First-principles data

## tetragonal AlAs4BGa2 [I-42m]
GFN1-xTB (tight binding) results
volume per atom: 20.2 Å^3/atom

## orthorhombic ordered Sc0.6Al0.4N [Immm]
PET-OMAD-S (machine-learned potential) results
volume per atom: 10.1 Å^3/atom